Calculated properties

Ge2O3Zn (space group P2_1/m), on the lattice of Sn2ZnO3 by r²SCAN+rVV10 → electron effective mass 0.78 electron masses
Se2W (space group P-6m2), at 1.5 GPa by MS-PBEl → electron effective mass 0.50 electron masses
C10H14O4Pt (space group P-1) by HSE12 (remark: doubtful) → electron effective mass 2.49 electron masses
BaAl2Ga2O7 (space group P63/m), at 4.5 GPa by r2SCAN → electron effective mass 0.39 electron masses
KGaPbS4 (space group I-4) by BEEF-vdW → electron effective mass 0.84 electron masses
γ-GaSe (space group R3m), +1.5% uniaxial strain along [11-20] by HLE17 → electron effective mass 0.18 electron masses; vs measured: unstrained GaSe (phase not stated): electron mass = 0.5 m_e (in the basal plane)
Al2LaO6Sc (space group P4/mmm), +0.75% shear strain between [100] and [001] by AM05 → electron effective mass 0.71 electron masses
Pb3SnSeTe3 (space group R3m) by r2SCAN (remark: doubtful) → electron effective mass 0.15 electron masses